According to DFT-PBE, Mg substituting for Cu in Cu in Fm-3m (1 in 27) (remark: doubtful: the k-mesh, or the interpolation on it, may be too coarse) has a lattice constant a of 3.662 Å and a change in volume per atom of 1.536 %.
At the PBE+D3(BJ) level, HfSTe in P3m1 shows a lattice constant a of 3.734 Å and a lattice constant c of 24.95 Å.
At the r²SCAN+rVV10 level, GeBi2Te4 in R3m shows a lattice constant a of 4.316 Å and a lattice constant c of 42.49 Å.
At the DFT-PBEsol level, Ga substituting for Sn in Sn2Ge4Se3Te3 in Cm (1 in 6) shows a lattice constant a of 7.094 Å, a lattice constant b of 12.43 Å, a lattice constant c of 7.309 Å, a mean distance from the doped site to its 6 nearest neighbours of 2.954 Å and a change in volume per atom of -1.673 %.